formula	system	method	remark	result
gaseous dmamp	name: 1-dimethylamino-2-methyl-2-propoxyl radical	binary-encounter-Bethe (BEB) theory on G0W0 levels//ωB97X-D3(BJ)	this method missed its lab check	maximum of the total ionization cross section σ_ion(E) for electron collisions 21.5 Å²
gaseous Cu(O2CH)	name: (formato)copper	binary-encounter-Bethe (BEB) theory on G0W0 levels//ωB97X-D3(BJ)	not checked against measurements	maximum of the total ionization cross section σ_ion(E) for electron collisions 9.23 Å²; position of the maximum in the electron ionisation cross-section 110 eV
gaseous (SiMeCl2)2	name: 1,1,2,2-tetrachloro-1,2-dimethyldisilane	binary-encounter-Bethe (BEB) theory on G0W0 levels//ωB97X-D3(BJ)	this method missed its lab check	maximum of the total ionization cross section σ_ion(E) for electron collisions 25.8 Å²
gaseous GeF2(OH)	name: difluoro(hydroxo)germanium	binary-encounter-Bethe (BEB) theory on Hartree-Fock orbitals with an ωB97M-V threshold	this method missed its lab check	maximum of the total ionization cross section σ_ion(E) for electron collisions 6.05 Å²
gaseous OsOF4	name: tetrafluorooxoosmium	binary-encounter-Bethe (BEB) theory on G0W0 levels//ωB97X-D3(BJ)	not checked against measurements	maximum of the total ionization cross section σ_ion(E) for electron collisions 10.6 Å²; position of the maximum in the electron ionisation cross-section 112 eV
gaseous BiCl3	name: bismuth trichloride	binary-encounter-Bethe (BEB) theory on Hartree-Fock orbitals with an ωB97M-V threshold	this method missed its lab check	maximum of the total ionization cross section σ_ion(E) for electron collisions 13.3 Å²
gaseous AlMe2(iPr-amd)	name: (N,N'-diisopropylacetamidinato)dimethylaluminium	binary-encounter-Bethe (BEB) theory on G0W0 levels//ωB97X-D3(BJ)	this method missed its lab check	maximum of the total ionization cross section σ_ion(E) for electron collisions 36.9 Å²
gaseous Al(OEt)3	name: triethoxoaluminium	binary-encounter-Bethe (BEB) theory on G0W0 levels//ωB97X-D3(BJ)	this method missed its lab check	maximum of the total ionization cross section σ_ion(E) for electron collisions 25.5 Å²